Computed values

According to r2SCAN, cubic carbon (space group Fd-3m) (under uniaxial compression along [110], all other stress components relaxed) has a d_min(C–C) at peak stress (neighbor pairs of the unstrained lattice) of 1.39 Å and a largest separation of initially neighboring carbon atoms at the highest stress reached of 1.53 Å.